Computed values

crystal & space group & case & functional & result \\
\hline
SrCd$_{2}$Sb$_{2}$ & P$\bar{3}$m1, No. 164 & - & r²SCAN+rVV10 & incompressibility 45 GPa \\
Y$_{5}$Ir$_{4}$Ge$_{10}$ & P4/mbm, No. 127 & - & r2SCAN & magnetic moment 0.00 μB/atom \\
Fe$_{2}$RhSi$_{6}$ & Cmmm, No. 65 & no spin & r2SCAN & atomic volume 13.0 Å³ per atom \\
Sr$_{2}$Sc$_{7}$Hf$_{2}$In$_{3}$C$_{3}$O$_{2}$ & P4mm, No. 99 & - & r2SCAN & E$_{f}$ -1.22 eV atom⁻¹ \\
Li$_{2}$PdAl & F$\bar{4}$3m, No. 216 & (331) surface plane & r2SCAN & E$_{surf}$ 0.97 J/m2 \\
AgMg$_{26}$Se$_{26}$At & R3m, No. 160 & - & HSEsol & magnetic moment 0.00 μB/atom \\
Sn$_{3}$Ta$_{5}$O$_{15}$ & Cm, No. 8 & - & r2SCAN & E$_{f}$ -2.58 eV atom⁻¹ \\
Co$_{28}$Al & I$\bar{4}$3m, No. 217 & - & r2SCAN & density ρ 8.79 g/cc; cohesive energy (E$_{coh}$) 4.68 eV atom⁻¹; electronic density of states at the Fermi level N(E$_{F}$) 0.62 per eV per atom \\